First-principles data

Task: estimate the PBEsol on r²SCAN geometries result for dissolved Co in RhAl (Pm-3m) (rich limits set by the pure elements or spontaneous vacancies, ignoring other compounds) (remark: the same calculation in r2SCAN missed its lab check).
Answer: equilibrium Ea for Al-vacancy-assisted diffusion from the ground-state site, Rh-rich 2.82 eV and equilibrium activation energy Q for diffusion via Al vacancies in the Al-rich limit, measured from its lowest-energy site 7.69 eV

Task: estimate the PBEsol result for tetragonal ZrO₂ (P42/nmc) with anion-sublattice substitution of 1.56% N and 1.56% Cl (supercell of Zr₃₂O₆₂NCl, σij = 0 for all components) (remark: the same calculation in r2SCAN+rVV10 missed its lab check; the tetragonal cell is distorted, and is tetragonal only on average; functionals disagree widely).
Answer: ⟨ε^S⟩, static relative permittivity 34.6, smallest principal value of εr^S (static) 23.6, intermediate principal static dielectric constant (strain-clamped) 37.4 and largest eigenvalue of the static dielectric tensor at fixed strain 42.6

Task: estimate the DD-r²SCAN result for Nb incorporated on the Hf sublattice next to an O self-interstitial in monoclinic hafnium oxide (P2₁/c, no. 14) (global-minimum configuration found for each charge state) (remark: not checked against measurements).
Answer: lowest eigenvalue of the elastic dipole tensor in charge state -1, with the Fermi level at the VBM (positive for lattice expansion) -7.0 eV, middle principal elastic dipole moment at charge -1, Fermi level at VBM (sign convention: positive expands the crystal) -3.7 eV and maximum eigenvalue of the elastic dipole tensor Pij for q = -1 and EF = E_VBM (positive = expansive) 5.4 eV

Q: What does PBEsol on HSE06 geometries give for Sc incorporated on the Hf sublattice next to Ta incorporated on the Hf sublattice in HZO (Pc, no. 7) (polar orthorhombic phase, Hf and Zr in alternate (001) planes, charge -1, spin 1/2, about C1 symmetry, nucleus: Zr with 7 O at 2.04 to 2.26 Å, 3.44 Å from the atom with the most spin)?
A: The integrated spin magnetization in the atom's Voronoi volume is 0.026 electrons.

Task: estimate the harmonic transition-state theory on r²SCAN+rVV10//rev-vdW-DF2 result for the surface reaction MoO₂Cl₂* + SiI₃* → MoO₂Cl* + SiClI₃* on the Si-terminated (10-11) surface of hexagonal MoSi₂ (remark: the same calculation in rev-vdW-DF2 missed its lab check on barriers; a lower path, on which other bonds change too, may exist).
Answer: log10 of the reverse rate coefficient in s⁻¹ per surface site at 300 °C, for unit coverages of the reacting species -0.5

Q: What does HSE06 give for O vacancy in the vicinity of the a-SiO₂/a-La₂O₃ interface (z = 5.8 Å into a-La₂O₃ (z = 0 at interface 2), bonding neighbors: 3 La) (remark: one site in one model; shallow levels aren't counted; a lower structure may be missing)?
A: The equilibrium charge state for EF = E_VBM of a-La₂O₃ is 2 e and the thermodynamically stable charge state for EF at the a-La₂O₃ CBM is 0.00 e.

Q: What does harmonic transition-state theory on r²SCAN+rVV10//rev-vdW-DF2 give for the reaction AlH3(N(CH3)3)* → AlH2(N(CH3)3)* + H* on Al-terminated Al3Ta(110) precovered with 5.7 I per nm² (supercell area of 1.4 nm²) (remark: the same calculation in rev-vdW-DF2 missed its lab check on clean surfaces' barriers; the layer rearranges into a higher form than its reference, and a lower one may exist; an adsorbed state may be short-lived; may be too fast, as any rise to the separated fragments isn't counted)?
A: The 200 °C forward rate constant, log10(k/s⁻¹) is 9.3, the 300 °C forward rate constant, log10(k/s⁻¹) is 9.9 and the 400 °C forward rate constant, log10(k/s⁻¹) is 10.4.

Task: estimate the r²SCAN result for Be on In's site next to a vacancy of P in zinc-blende InP (F-43m) (charge +2, C3v symmetry, local vibrational mode: the 4th highest of 4 found about its light atoms, 2-fold degenerate, in a phonon gap) (remark: the defect has a further local mode, which wasn't calculated; further local modes may be missing).
Answer: fraction of the mode's kinetic energy on a P atom 2.16 Å from the defect's Be atom (largest fraction among 3 such atoms) 0.21, fraction of the mode's kinetic energy on a P atom 2.16 Å from the defect's Be atom (2nd largest fraction among 3 such atoms) 0.21, 3rd largest fractional contribution to the mode kinetic energy among the 3 P neighbors 2.16 Å away from the Be of the defect 0.20 and mode kinetic energy fraction on the defect Be 0.10

Q: What does LAK ΔSCF on r²SCAN geometries give for an In atom (neighbours O at 2.05, 2.17, 2.20, 2.22 and 2.26 Å; nearest metal Zn at 3.29 Å; 2.57 Å from the defect) at interstitial H (charge +1; as a hydroxyl; nearest metals In at 2.5 Å, In at 2.6 Å, Ga at 2.6 Å, Zn at 2.7 Å and In at 2.7 Å) in amorphous oxide with a metal composition of In:Ga:Zn = 2:1:3 (remark: not checked against measurements; a learned potential made the glass; without the cell's charged background, about 0.2 eV higher per unit of positive charge)?
A: The ΔBE(In 3d) relative to the In mean in the defect-free film is 0.41 eV.

Task: estimate the rev-vdW-DF2 result for an ordered monolayer of the sulfonic acid C18H38O3S (R-SO3H → RSO3* + H*, R = octadecyl, H* on a surface anion) on bare tetragonal SrTiO3(001), SrO-ended (4.95 molecules per nm², 3 per cell) (remark: this kind of calculation missed its lab check; such changes were mostly too negative).
Answer: vacuum level shift ΔE_vac on coating, excluding band bending 1.95 eV

Q: What does HSE06-D3(BJ)//r²SCAN+rVV10 with a ωB97M-V cluster correction give for the reaction N-H* + Zr(OMe)4 → N-Zr(OMe)3* + MeOH (first ligand exchange) on β-Si₃N₄(0001) surface with 6.0 NH₂/nm² and 6.0 NH/nm² (cell area 1.50 nm²) (remark: r2SCAN+rVV10 missed its lab check on barriers)?
A: The E_act (adsorbed reactants → TS) is 0.85 eV, the transition-state energy relative to the separated reactants is -0.38 eV and the reverse barrier from the adsorbed products is 0.42 eV.

Q: What does HSE06 ΔSCF on r²SCAN+rVV10 geometries give for a Mo atom (in a molecule with no bond to the surface; bonded to 6 C) of intact adsorbed Mo(CO)6 on a-InGaZnO₄ functionalized with OH at 6.9 groups/nm² (θ = 0.86 nm⁻²) (remark: its lab check passed, but had no case like this; one small patch, and a learned potential made the glass; the surface is metastable, as it has a lower form; its calibration, in a metal, may not carry over; less sure for a transition metal in a compound)?
A: The Mo 3d5/2 core-level binding energy (CLBE, from the surface's pre-adsorption vacuum level, aligned to one measured peak) is 233.72 eV.

Task: estimate the r²SCAN result for Ir at the Σ9 symmetric tilt boundary with GB plane (221) and tilt axis [1-10] in bcc Mo (replacing Mo at the most compressed boundary site, coverage of one solute atom per 0.89 nm²) (remark: this method missed its lab check).
Answer: energy change on moving the solute from a substitutional site in bulk Mo to the segregation site -1.71 eV

Q: What does RPBE on rescaled r²SCAN geometries give for one additional Cl atom incorporated in an amorphous Ta₅₀N₃₂O₁₈ matrix (in one cell, at the highest saddle of the easiest endless path, with nearby atoms Ta 2.30, Ta 2.33, Ta 2.45, N 2.48, N 2.62, Ta 2.65, Ta 2.90 Å away, without zero-point energy) (remark: not checked against measurements; a cell of the glass isn't fully settled; the settled glass's own saddles weren't calculated, which makes the barrier unsure; an unconverged hop may be higher; for H in metallic glasses such barriers are mostly above the measured ones; a learned potential made the glass)?
A: The per-atom permeation barrier relative to gaseous Cl₂ is 3.57 eV.

Q: What does PBEsol give for a Cl adatom on Rh(110) (remark: the same calculation in r2SCAN+rVV10 missed its lab check on barriers)?
A: The hopping diffusion barrier E_hop along the lowest-barrier direction is 0.282 eV.

Task: estimate the LDA result for nitrogen- and hydrogen-codoped monoclinic ZrO₂, space group P21/c, with N on 3.12% and H on 3.12% of anion sites (supercell of Zr₃₂O₆₀N₂H₂, σij = 0 for all components) (remark: not checked against measurements).
Answer: energy difference from the polar Pca2_1 phase, E − E(Pca2_1) -50.6 meV per formula unit

Q: What does LAK on r²SCAN geometries give for an O atom (bonded to 1 In and 2 Ga; 3.84 Å from the defect) at interstitial H (charge -1; as a hydroxyl; nearest metals Ga at 2.4 Å, Ga at 2.6 Å, Ga at 2.6 Å, In at 2.7 Å and In at 3.4 Å) in amorphous In-Ga-O with In:Ga = 1:1 (remark: such values missed their lab check; a learned potential made the glass; metals trap two of the electrons, and in HSE06 such forms are almost never as stable as charge +1)?
A: The ¹⁷O quadrupole coupling C_Q (eQV_zz/h) is 4.65 MHz.

Task: estimate the r²SCAN result for B at an interstitial site next to the Ti vacancy in titanium monosilicide (Pnma, no. 62) (remark: not checked against measurements; a lower pair with a displaced host atom isn't counted; only metastable, as the same atoms are lower as a pair).
Answer: formation energy relative to the most stable B site in the extreme Ti-rich limit, where a native defect has zero formation energy 6.09 eV, formation energy relative to the most stable B site in the extreme Si-rich limit, where a native defect has zero formation energy 0.00 eV and relative formation energy of B (most stable site = 0) at chemical potentials midway between the two limits 2.58 eV

Q: What does r²SCAN+rVV10 give for initially bare 4H-SiC(11-20), after adsorbing 7.5 HF per nm² (1.07 nm² cell)?
A: The back bonds broken per computational cell is 0.

Q: What does RPBE on rescaled r²SCAN geometries give for the substitutional W-W pair on Cu sites in copper (Fm-3m, no. 225) (supercell with 108 lattice sites) (remark: the same calculation in r2SCAN missed its lab check on indium's pairs in Cu and Ag; the interaction reaches far, so further shells and periodic images may matter)?
A: The Eb of the most stable configuration found (Eb > 0 for attraction) is 1.092 eV.

Task: estimate the r²SCAN result for ruthenium monosilicide (Pm-3m, no. 221) ((110) biaxial tension, equal in-plane strains, zero out-of-plane normal stress) (remark: run without spin, though a magnetic state lies lower at the highest stress; past the first instability in r2SCAN).
Answer: strain energy at 6% biaxial strain 99.7 meV/atom, strain energy at 8% biaxial strain 166.0 meV/atom, strain energy at 10% biaxial strain 240.5 meV/atom, strain energy at 12% biaxial strain 318.8 meV/atom and strain energy at 14% biaxial strain 397.4 meV/atom

Q: What does r²SCAN give for a Zn atom (bonded to 4 O; 3.81 Å from the defect) at interstitial H (charge -1; as a hydroxyl; nearest metals In at 2.6 Å, Zn at 2.7 Å, In at 2.7 Å, Zn at 2.9 Å and Zn at 2.9 Å) in amorphous In-Zn-O with In:Zn = 1:3 (remark: not checked against measurements; a learned potential made the glass; it may ionize in a larger cell; metals trap two of the electrons, and in HSE06 such forms are almost never as stable as charge +1; includes a lasting rearrangement of the glass; without the cell's charged background, about 0.2 eV higher per unit of positive charge; with the core hole its sign may differ)?
A: The initial-state Zn 1s core-level binding energy shift relative to the Zn average in the defect-free film is 0.11 eV and the initial-state chemical shift of the Zn 1s XPS binding energy from the same atom's defect-free value is -0.27 eV.

Q: What does r²SCAN+rVV10 on rescaled rev-vdW-DF2 geometries give for substitutional Rh at the Ta site 0.8 Å below the Si-terminated TaSi₂(10-12) surface (remark: the same calculation in rev-vdW-DF2 missed its lab check on pure metals)?
A: The Rh_Ta defect formation energy with chemical potentials from solid Rh and solid Ta is -0.30 eV and the segregation energy E_seg with respect to the same type of site at a depth of 4.2 Å (negative if this site is favoured) is -1.33 eV.

Task: estimate the RPBE on r²SCAN+rVV10 geometries result for a ferroelectric Pca2_1 Hf₀.₅Zr₀.₅O₂(001) film sandwiched between N-terminated TiN(111) electrodes under short-circuit conditions (8 cation planes thick, ordered alloy, rock-salt TiN strained to fit the film, abrupt single-domain model, polarization counted from cubic fluorite, with 1 O added for each outermost cation at its top interface, polarized away from the top interface) (remark: not checked against measurements; an electrode reconstructed; sensitive to spin; an electrode reconstructed in the reference capacitor).
Answer: ΔΦBn (top interface, vs. stoichiometric interface) 0.99 eV

Task: estimate the rev-vdW-DF2 result for the band of the Si-O stretch of OH bonded to Si (mixed with the bend of OH bonded to Si; motion of the slab's own bonds; the higher in wavenumber of 2 such; one mode per cell) at the reacting site before the step O-H* + SiMe2(NMe2)2 → O-SiMe(NMe2)2* + CH4 on SiO₂ (amorphous, surface OH: 4.1 nm⁻²) (1.5 nm² surface cell) (remark: not checked against measurements; one small patch, and a learned potential made the glass).
Answer: infrared intensity I⊥ (per cell, field perpendicular to the surface plane) 0.0 km/mol

Task: estimate the PBEsol on r²SCAN geometries result for vanadium incorporated on the Al sublattice in niobium trialuminide (I4/mmm, no. 139) (energetically preferred site among the inequivalent ones) (remark: not checked against measurements).
Answer: defect formation energy of dissolved V, chemical potentials fixed by bulk V and bulk Al 1.41 eV

Q: What does r²SCAN give for interstitial O near the SiO₂/Al₀.₂₅Ga₀.₇₅N interfaces on both polar faces (5.1 Å into the Al0.25Ga0.75N from interface 2, the N face, (000-1), of Al0.25Ga0.75N against SiO2, bonded to 2 Al + 2 Ga at charge +2, bonded to 3 Al at charge -2) (remark: one site in one model; includes a wider rearrangement of the stack; the defect moves or rebonds away from this site; the same calculation in HSE06 missed its lab check)?
A: The Hubbard U of the defect level, U_eff, with q = +1 as the middle charge state is 0.41 eV and the Hubbard U of the defect level, U_eff, with q = 0 as the middle charge state is 1.42 eV.

Q: What does r²SCAN+rVV10 give for the reaction SiH2(g) + H* → SiH3* (insertion in a surface bond) at a surface N atom on H-covered GaN(000-1) (H on three top atoms in four, 1.05 nm² cell)?
A: The R(Si-N) in the transition-state geometry, new bond is 2.08 Å, the R(Si-H) in the transition-state geometry, new bond is 1.58 Å, the transition-state interatomic distance of the N–H bond broken in the reaction is 1.32 Å and the lower limit of the transition-state imaginary frequency is 1245 cm⁻¹.

Q: What does r²SCAN with HSE06 band edges give for P incorporated on the As sublattice in InAl₃As₄ (P-43m, no. 215) (atomically ordered alloy)?
A: The only thermodynamically stable charge state is 0.00 e.

Q: What does r²SCAN give for B incorporated on the Ga sublattice next to Mg incorporated on the Ga sublattice in cubic gallium arsenide (in the q = -1 charge state)?
A: The net Bader charge of one arsenic atom located 1.3 Å from the centre of the defect is -0.80 e, the As Bader charge (mean of 2 atoms, 2.9 Å from defect centre) is -0.54 e, the As Bader charge (mean of 2 atoms, 3.3 Å from defect centre) is -0.93 e, the net Bader charge of one gallium atom located 3.3 Å from the centre of the defect is 0.65 e, the net Bader charge of one gallium atom located 3.4 Å from the centre of the defect is 0.66 e and the net Bader charge of one arsenic atom located 4.0 Å from the centre of the defect is -0.54 e.

Q: What does ωB97M-V/C-PCM//B3LYP-D4 with no outer waters and a literature proton hydration energy give for the redox couple [Sn(C₆H₆O₇)(OH)₂(H₂O)₂] + 2 e⁻ ⇌ [Sn(C₆H₄O₇)(H₂O)]²⁻ + 3 H₂O (aq) (ligand, in any protonation state: citrate) (remark: the same calculation in ωB97M-V/SMD missed its lab check)?
A: The E° vs SHE is 0.16 V.

Task: estimate the r²SCAN result for Ca on Sn's site in rutile SnO2 (P42/mnm) (net spin 2 μB at charge 0 and 1 μB at charge -1) (remark: the spin is unsure; a lower electronic state was found; such values missed their lab check).
Answer: Franck–Condon energy EFC in final charge state 0, from the ground-state geometry of initial charge state -1 0.33 eV, Huang–Rhys factor in charge state 0, starting from the geometry of charge state -1 5.8, effective phonon energy at charge 0, 0/-1 configuration coordinate 24 meV, Franck–Condon energy EFC in final charge state -1, from the ground-state geometry of initial charge state 0 0.35 eV, Huang–Rhys factor in charge state -1, starting from the geometry of charge state 0 6.2 and effective phonon energy at charge -1, 0/-1 configuration coordinate 27 meV